Computed values

Ga3AlPAs3 (P3m1, trigonal) by PBEsol → volume 22.1 Å³ per atom
Cs3FeO4 (I4/mmm) by TM → magnetic moment 0.46 μB per atom
wolframite-type magnesium wolframate, +0.5% isotropic strain within the (001) plane by r2SCAN+rVV10 (remark: doubtful) → hole mass (harmonic mean over directions) 2.487 m_e
KLiZn3O4 (Cm) by SCAN+rVV10 (remark: doubtful: it includes the strain energy of another functional's geometry) → formation energy -1.75 eV per atom
InBPSb (P3m1, trigonal) by SevenNet-0 (machine-learned potential) (remark: without LO-TO splitting) → highest zone-center phonon 518 cm⁻¹
RhCu2Al4 (Cmmm, orthorhombic), -1% isotropic strain within the (001) plane by PET-OMat-S (machine-learned potential) → energy relative to the unstrained cell 2.532 meV/atom, mean in-plane stress, positive in tension -2.813 GPa
LaCoZn3 (Pm-3m), at 15 GPa by optB88-vdW+SOC → density of states within about 0.2 eV of the Fermi level 0.751 states/eV per atom
Rb2CdGeSe4 (I-4, tetragonal) by PET-MAD-S 1.6 (machine-learned potential) → bulk modulus 24 GPa
MnTiF6 (manganese fluorotitanate) (P-1, triclinic) by PBEsol → lattice constant c 5.532 Å, density 3.095 g/cm³, mean distance to the nearest neighbour 1.900 Å, shortest distance from Ti to its first shell of neighbours 1.875 Å, longest distance from Ti to its first shell of neighbours 1.876 Å; vs observed: MnTiF6 (VF3 type, R-3c): density 3.09 g/cm³ (powder, X-ray density)
3R-niobium(IV) sulfide by LDA → density of states within about 0.2 eV of the Fermi level 0.880 states/eV per atom, mean Fermi velocity 2.558 10⁵ m/s, shear modulus (Hill average) 29.87 GPa, Young's modulus (Hill average) 76.58 GPa, elastic constant C11 189.2 GPa, elastic constant C12 64.13 GPa
VHfS4 (I-4, tetragonal) by r²SCAN → formation energy -1.10 eV per atom
ZrScTi2V2Ru2 (P-4m2) by PBEsol → volume 15.9 Å³ per atom